Calculated properties

When Ga at the In position next to Ga at the In position in cubic indium oxide (charge +1, spin 1/2, on the In site with 6 O at a mean 2.18 Å and the In site with 6 O at a mean 2.19 Å, about C1 symmetry, nucleus: In with 6 O at 2.12 to 2.31 Å, 2.31 Å from the atom with the most spin) is calculated with HSE06, the CQ(¹¹⁵In) is 173 MHz, the nuclear quadrupole coupling asymmetry η is 0.59, the N↑ − N↓ in the atom's Voronoi cell is -0.005 electrons, the spin-up minus spin-down s occupation in the atom's PAW sphere is -0.002 electrons, the spin-up minus spin-down p occupation in the atom's PAW sphere is -0.004 electrons and the integrated d spin density inside the atomic PAW sphere is -0.001 electrons.